First-principles data

cubic Ni₄InGe₃ [Im3̄m] by PET-OMat-S (machine-learned potential) (remark: without LO-TO splitting) => highest phonon wavenumber at q = 0 (without LO–TO splitting) 229 cm^-1